{"compound": "In₃B₄N₇", "space_group": "Cm", "system": "at 2 GPa", "method": "rVV10", "volume [Å³/atom]": 12.0}
{"compound": "SiSn", "space_group": "Pmma", "method": "PBEsol", "shear modulus (Hill average) [GPa]": 33.26, "Young's modulus (Hill average) [GPa]": 84.27, "Poisson's ratio (Hill average)": 0.267, "Vickers hardness (empirical estimate) [GPa]": 5.022, "longitudinal speed of sound in a polycrystal [km/s]": 4.785, "transverse speed of sound in a polycrystal [km/s]": 2.698}